La2Li3AlGe4 (space group P-4m2, #115) / PET-OMat-S (machine-learned potential) / lowest ω_opt(Γ) (< 0 if imaginary) -80.40 cm^-1
Li14P2N6O3 (space group P-3), +2.4% biaxial strain in the (0001) plane, other dimensions held / PBEsol (remark: doubtful) / hole effective mass (harmonic mean over directions) 2.592 mₑ